DFT results

[r²SCAN+rVV10 on rescaled r²SCAN geometries] Mo2C [#60], one Cl atom captured by the C monovacancy, vacancy creation plus Cl insertion beside 6 Mo, HCl dissociating to supply Cl and give off H2, removed C at the pure element's chemical potential (remark: not checked against measurements): heat of solution without zero-point correction = 5.27 eV, ZPE-corrected solution energy (ZPE from r2SCAN) = 5.28 eV
[DFT-r2SCAN] AuAl2 [#225], interstitial argon (Ar_i), preferred site, Ar with 8 Al and 6 Au as neighbors, referenced to gas-phase Ar (remark: not checked against measurements): heat of solution without zero-point correction = 6.47 eV, dissolution energy including zero-point vibrational energy = 6.51 eV
[RPBE on rescaled r²SCAN geometries] WC [#187], interstitial chlorine (Cl_i), preferred site, Cl from HCl with H2 evolution (remark: not checked against measurements; the small cell strains the interstitial, raising its energy): heat of solution without zero-point correction = 9.68 eV, ZPE-corrected solution energy (ZPE from r2SCAN) = 9.71 eV
[RPBE on r²SCAN geometries] Na_i in amorphous Ta4N, largest-void insertion with ionic relaxation, mean of the per-site values (remark: not checked against measurements; a learned potential made the glass): E_sol vs. bulk Na = 2.62 eV
[RPBE on rescaled r²SCAN geometries] Ta2N [#162], one Br atom captured by the Ta monovacancy, Br with 7 Ta and 4 N neighbors, including Ta vacancy formation, chemical potentials from gaseous Br2 for Br and the pure element for Ta (remark: not checked against measurements): heat of solution without zero-point correction = 4.46 eV, ZPE-corrected solution energy (ZPE from r2SCAN) = 4.48 eV
[optB86b-vdW on r²SCAN geometries] Ni3Si [#221], nickel-site copper (Cu_Ni) (remark: not checked against measurements): dissolution energy of Cu with elemental bulk Cu and Ni as reference states = 0.43 eV
[RPBE on r²SCAN geometries] HfC [Fm-3m], Sb on C's site, rich limits set by the pure elements or spontaneous vacancies, ignoring other compounds (remark: not checked against measurements): dissolution energy of Sb from bulk Sb (Hf-rich) = 4.91 eV, dissolution energy of Sb from bulk Sb (C-rich) = 6.03 eV
[DD-PBE0 on r²SCAN geometries] extra germanium atom in CH2-bridged organosilicate glass (SiCOH) with a CH2 bridge fraction of 0.25, total charge +2, EF halfway between the band edges, sample mean over cells with the metal at each cell's lowest-energy site (remark: not checked against measurements; the glass is a bond-switching model): dissolution energy with respect to a free Ge atom = 0.89 eV